rutile TiO2 (P42/mnm), Pd on Ti's site, charge -2, spin 1, about D2h symmetry, nucleus: Ti with 6 O at 1.86 to 2.00 Å, 3.57 Å from the atom with the most spin, mean of 4 alike
functional: HSE06
net spin on the atom (in its Voronoi cell): 0.024 electrons
net p spin on the atom (in its PAW sphere): 0.001 electrons
net d spin on the atom (in its PAW sphere): 0.025 electrons

bare W(110), C atom (bonded to H, 2 C and Mo, and to W of the surface; C-C 1.43 Å, C-Mo 2.26 Å, C-surface W 2.45 Å) of intact adsorbed Mo(C6H6)2, coverage 0.88 per nm²
functional: PBEsol ΔSCF on r²SCAN+rVV10 geometries
remark: not checked against measurements; partly dissociated, with a bond stretched by over 18%
core-level C 1s binding-energy shift (relative to C bonded to H, 2 C and Mo in gaseous Mo(C6H6)2, after adding the adsorbate-free surface's work function): -0.20 eV

the reaction HCHO* → HCO* + H* on Ru(0001) precovered with 9.8 CO per nm², 1.02 nm² cell
functional: harmonic transition-state theory on RPBE//rev-vdW-DF2
remark: any barrier to entering the layer is left out
log10 of the reaction probability per collision from the gas (300 °C, if the layer doesn't block it): -8.2

the gas-phase reaction [Cu(iPr-amd)]2 → 2 Cu(iPr-amd), iPr-amd: N,N'-diisopropylacetamidinato
functional: a collision-limit estimate on PBE0-D3(BJ)
remark: not checked against measurements; the functionals disagree widely
log10 of an upper bound on the high-pressure rate constant in s⁻¹ (200 °C): -23.5
log10 of an upper bound on the high-pressure rate constant in s⁻¹ (300 °C): -15.7
log10 of an upper bound on the high-pressure rate constant in s⁻¹ (400 °C): -10.2

polar orthorhombic HfO$_2$ (No. 29), $\mathrm{Ir_{Hf}}$
functional: DD-RSH-CAM
remark: spin-orbit coupling matters here, and is left out; less sure for a partly filled d or f shell; an unsure finite-size correction
transition level above valence band (-3/-5): 5.70 eV
transition level below conduction band (-3/-5): 1.43 eV

hexagonal La$_2$O$_3$, $\mathrm{O_{i}}$-$\mathrm{Hf_{La}}$, charge +2, spin 1/2, about C1 symmetry, nucleus: La with 7 O at 2.32 to 2.73 Å, 2.65 Å from the atom with the most spin
functional: DD-PBE0 on HSE06 geometries
remark: the isotropic part lacks core polarization
isotropic ¹³⁹La hyperfine coupling a: 10.3 MHz
axial ¹³⁹La hyperfine coupling b (A∥ = a + 2b): 18.8 MHz

initially bare 4H-SiC(11$\bar{2}$0) after adsorption of 11.2 HF per nm², surface area of 1.07 nm² per cell
functional: r²SCAN+rVV10
remark: a rebuilt layer, which a real surface needn't reach; from a provisional projection
mean ICOHP of the intact back bonds to C before the modification (surface Si bonded to 1 F of the added atoms): -8.34 eV
mean ICOHP of the intact back bonds to C after the modification (surface Si bonded to 1 F of the added atoms): -7.45 eV

the gas-phase dissociative electron attachment e⁻ + Nb(O)H(OiPr)2 → NbH(OiPr)2 + O⁻
functional: B2GP-PLYP-D3(BJ)//ωB97X-D3(BJ)
remark: not checked against measurements
thermochemical threshold energy at 0 K: 6.47 eV

Si(110) surface with all other sites capped by H, band of the Si-Cl stretch of Cl bonded to Si (mixed with the motion of the slab's own bonds; 3 modes per cell) at the reacting site after the step SiH2Cl2(g) → SiH2Cl* + Cl* (at two bonded surface atoms (bare Si and bare Si)), in-plane cell area of 1.3 nm²
functional: rev-vdW-DF2
remark: not checked against measurements; the product may have lower forms
infrared intensity (per cell, field normal to the surface): 36 km/mol

product complex of the gas-phase ligand exchange Rh(hfac)(CO)2 + Al(CH3)2Cl → RhCl(CO)2 + Al(hfac)(CH3)2, singlet; hfac: hexafluoroacetylacetonate
functional: ωB97M-V//ωB97X-D3(BJ)
remark: not checked against measurements
enthalpy at 298 K relative to the separated reactants: -133.3 kJ/mol

monoclinic ZrO$_2$, $\mathrm{Nb_{Zr}}$-$\mathrm{Hf_{Zr}}$, charge -1, spin 1, about C1 symmetry, nucleus: Zr with 7 O at 2.07 to 2.26 Å, 3.43 Å from the atom with the most spin
functional: PBEsol on HSE06 geometries
remark: hardly checked against measurements for such a metal; the isotropic part lacks core polarization
axial ⁹¹Zr hyperfine coupling b (A∥ = a + 2b): 0.22 MHz

diamond (C), $\mathrm{O_{C}}$-$\mathrm{Be_{C}}$, spin-polarized, total moment 0 μB at charge state 0 and 1 μB at charge state -1
functional: DD-r²SCAN
remark: such values missed their lab check
emission width at 0 K (hole capture at charge -1): 0.33 eV

reaction of SiF$_3$-OH with the H$_2$PO$_4$⁻ ion in water that breaks the Si-O bond, 3 additional explicit H₂O, etchant at 1 mol L⁻¹, associative reaction path
functional: LC-ωPBE-D3(BJ)/SMD//B3LYP-D4
remark: this method missed its lab check
Gibbs energy of the reactant complex relative to the separated reactants (25 °C): 3.3 kJ/mol
Gibbs energy of the first transition state relative to the separated reactants (Si-O forms, 25 °C): 11.4 kJ/mol
Gibbs energy of the first intermediate relative to the separated reactants (adduct, 25 °C): -22.4 kJ/mol
Gibbs energy of the second intermediate relative to the separated reactants (adduct, 25 °C): 4.7 kJ/mol
Gibbs energy of the third transition state relative to the separated reactants (Si-O breaks, 25 °C): 25.9 kJ/mol
Gibbs energy of the product complex relative to the separated reactants (25 °C): 19.2 kJ/mol

TiAl3 (I4/mmm), Os migration by the vacancy mechanism, starting from Os on Al's site and a vacancy of Al, whose lowest pair has Os moved to Ti's site, rich limits set by the pure elements or spontaneous vacancies, ignoring other compounds
functional: optB86b-vdW on r²SCAN geometries
remark: the same calculation in r2SCAN missed its lab check; diffusion in real samples may be far faster
activation energy of diffusion with equilibrium vacancies (Ti-rich): 2.76 eV
activation energy of diffusion with equilibrium vacancies (Al-rich): 3.30 eV

reaction Ir(CH2CHCHCH2)(Cp)* + O* → Ir(cyclo[CCHCHCHCH])(CH2CHCHCH2)* + OH* on Ir(111) precovered with 7.4 O per nm², in-plane cell area 1.61 nm²
functional: rev-vdW-DF2
remark: this method missed its lab check on clean surfaces' barriers; the clean surface's cell may differ in width
energy of the transition state less that on the clean surface, both relative to the gas: 0.57 eV

amorphous In-Zn oxide (In:Zn = 1:2), O atom (bonded to 1 In and 3 Zn; 3.42 Å from the defect) at an O vacancy (charge +2; the missing O was bonded to 2 In and 2 Zn; nearest metals Zn at 2.1 Å, Zn at 2.3 Å, In at 2.4 Å, In at 2.4 Å and Zn at 2.8 Å)
functional: HSE06 on r²SCAN geometries
remark: such values missed their lab check; a learned potential made the glass; includes a lasting rearrangement of the glass
quadrupole coupling C_Q of ¹⁷O: -1.90 MHz

AlN(0001), with NH2 on three in four of the top Al atoms and NH3 on the rest, C atom (bonded to 3 H and C; one of 3 alike) of intact adsorbed AlEt3, coverage 1.00 per nm²
functional: r²SCAN ΔSCF on r²SCAN+rVV10 geometries
remark: its lab check passed, but had no case like this; the slab has an unscreened polarization field; the slab's own field lowers the top's lines by roughly 0.55 eV against the substrate's
core-level C 1s binding energy (from the vacuum level of the adsorbate-free surface, calibrated to one measured line): 288.21 eV

amorphous In-Ga-Zn oxide (In:Ga:Zn = 10:1:1), In atom (with a share of the trapped electrons; neighbours O at 2.08, 2.15, 2.16 and 2.20 Å; nearest metal In at 2.96 Å; 2.75 Å from the defect) at an O vacancy (charge 0; the missing O was bonded to 3 In; nearest metals In at 2.1 Å, In at 2.2 Å, In at 2.8 Å, In at 3.6 Å and In at 3.6 Å)
functional: r2SCAN
remark: such values missed their lab check, which had only other elements; a learned potential made the glass; it may ionize in a larger cell; includes a lasting rearrangement of the glass
quadrupole coupling C_Q of ¹¹⁵In: 281 MHz
field-gradient asymmetry η: 0.33

reaction CO* → C* + O* on Al-terminated Ni$_2$Al$_3$(10$\bar{1}$1)
functional: RPBE//rev-vdW-DF2
remark: not checked against measurements
reaction energy (each species adsorbed separately): -2.36 eV

isolated slab with 6 metal-atom layers built from bulk P21/c Hf$_{0.5}$Zr$_{0.5}$O$_2$ in the (111) orientation, Hf and Zr in alternate planes, bare, doped with 1 La for Hf and 1 interstitial H per 49 Å² cell, dopants in the second cation layer
functional: r²SCAN on r²SCAN+rVV10 geometries
remark: not checked against measurements
solution energy (taking up hexagonal La2O3 and H2O and giving off monoclinic HfO2): -0.129 eV per La
change on doping in the vacuum-level step (face near the dopants minus far face): -0.01 eV

wurtzite InN (No. 186), $\mathrm{B_{In}}$, +1 charge state with 1 unpaired electron, B relaxed away from the lattice site, without free-carrier scattering, 1e20 defects per cm³, orientationally averaged
functional: r²SCAN + T-matrix and Boltzmann transport
remark: this method missed its lab check on dopants that give free carriers; the defect's scattering is probably a little low; leaves out scattering by the defect's spin or reorientation
reduction of the lattice thermal conductivity at 300 K: 62 %
added thermal resistivity at 300 K: 14 m K/kW

C$_2$H$_4$ on clean Si$_{0.5}$Ge$_{0.5}$(100)-p(2×2) with buckled dimers, associative (non-dissociative) adsorption at 0.82 nm⁻²
functional: ωB97M-V//r²SCAN+rVV10
remark: the same calculation in r2SCAN+rVV10 missed its lab check; one random arrangement of the alloy
adsorption energy (negative if bound): -1.86 eV

gas-phase dissociation Mg(NH2)(NHtBu)⁻ → Mg(NH2) + NHtBu⁻
functional: ωB97M-V//ωB97X-D3(BJ)
remark: not checked against measurements
dissociation energy at 0 K: 2.79 eV

alpha-Al$_2$O$_3$ (No. 167), $\mathrm{Hf_{Al}}$-$\mathrm{F_{O}}$, charge 0, atom: Hf with 5 O at 2.05 to 2.13 Å, 1 F at 2.17 Å and 1 Al at 2.62 Å, part of the defect
functional: HSE06 ΔSCF on r²SCAN geometries
remark: such values missed their lab check, which had only other elements; the frozen core may make Hf's shifts 10 to 20% too large
core-level Hf 4f binding-energy shift (relative to Hf on Al's site at charge +1): -2.60 eV

Ta(CH$_3$)$_3$Cl$_2$/TaSi$_2$(10$\bar{1}$2) (Si termination, N(CH$_3$)$_2$ precoverage 3.9 nm⁻²), in-plane cell area 1.53 nm²
functional: rev-vdW-DF2
remark: a rough estimate, and no saddle; the path's top lies elsewhere
energy to press the molecule through the layer, relative to the gas: 2.21 eV

pristine MgO(100), ordered monolayer of the thiol C8H18S (R-SH → RS* + H*, R = octyl, H* on a surface anion), Γ = 3.79 molecules nm⁻², 1/cell
functional: r²SCAN+rVV10 on rev-vdW-DF2 geometries
remark: not checked against measurements; protons moved, so the layer isn't quite the equation's product
reaction energy per molecule (from the uncoated surface and the gas, negative if favourable): -1.11 eV

gaseous Co(Si(OH)3)Cp
functional: r²SCAN-D4//ωB97X-D3(BJ)
remark: a ground state's spin is unsure
energy of the doublet relative to the quartet: -10.1 kJ/mol

the gas-phase ligand exchange IrCl3 + SiH2I2 → IrCl2I + SiH2ClI
functional: transition-state theory with Eckart tunneling on ωB97M-V//ωB97X-D3(BJ)
remark: not checked against measurements; overstated, as the saddle lies below the reactants; strong spin-orbit coupling is left out
log10 of the reaction probability per collision (100 °C, high-pressure limit): -0.1
log10 of the reaction probability per collision (200 °C, high-pressure limit): -1.0
log10 of the reaction probability per collision (300 °C, high-pressure limit): -1.9
log10 of the reaction probability per collision (400 °C, high-pressure limit): -2.5

Mo(110)/bcc-Ta(110) (coincidence interface, interfacial solute: Pd), Mo-site substitution (most open site), one solute atom every 0.63 nm², 9:8 lattice match of surface cells, rotated 19.5°, Ta under 1.1% and 1.1% strain
functional: r2SCAN
remark: not checked against measurements; an idealized interface, with no sites tried inside the Ta; an atom of the conductor has entered the other material
segregation energy from a substitutional site in bulk Mo (negative if bound): -1.14 eV

(010)-oriented β-Ga$_2$O$_3$ with a hydroxylated surface (terminal OH: 5.8 × 10¹⁴ cm⁻², bridging OH: 5.8 × 10¹⁴ cm⁻²), surface Ga atom (bonded to 5 O, and to F of the adsorbate; 1.9 Å below the adsorbate-free surface's top heavy atom; Ga-O 1.88 to 2.12 Å, Ga-adsorbate F 2.06 Å) beside intact adsorbed MoF6, at a coverage of 0.73/nm²
functional: r²SCAN ΔSCF on r²SCAN+rVV10 geometries
remark: its lab check passed, but had no case like this; at best metastable, as a reacted form is lower; a bond of the surface opens
core-level Ga 2p3/2 binding-energy shift (relative to the substrate's own line): 0.58 eV
initial-state part of the Ga 2p3/2 shift (relative to the substrate's own line): 0.33 eV
final-state (screening) part of the Ga 2p3/2 shift (relative to the substrate's own line): 0.25 eV

gas-phase dissociative ionization e⁻ + Ta(CH2SiMe3)Cl4 → Ta(CH2SiMe3)Cl3⁺ + Cl + 2 e⁻
functional: PBE0-D3(BJ)//ωB97X-D3(BJ)
remark: not checked against measurements
thermochemical threshold energy at 0 K: 10.27 eV

reaction AlH2(EtCp)* → AlH2* + (EtCp)* on Al-terminated NiAl(100)
functional: harmonic transition-state theory on optB88-vdW//rev-vdW-DF2
remark: the same calculation in rev-vdW-DF2 missed its lab check on barriers; an adsorbate's ring lies on the surface, and has nearly left its metal; the barrier may be far too high, as the top wasn't joined to the reactant; no saddle, as the path falls straight to the products
log10 of the forward rate constant in s⁻¹ (200 °C): 10.5
log10 of the forward rate constant in s⁻¹ (300 °C): 11.2
log10 of the forward rate constant in s⁻¹ (400 °C): 11.6